Task: estimate the r2SCAN+rVV10 result for polar orthorhombic (Pca21) Hf0.5Zr0.5O2 with N on 3.12% of the anion sites and compensating vacancies on 1.56% of the O sites (clamped to the polar phase's (111) plane at 0% biaxial strain, in its own lowest orientation, one quasi-random Hf16Zr16O61N2 cell).
Answer: effective coordination number of nitrogen 3.8 and average bond length lav of N 2.131 Å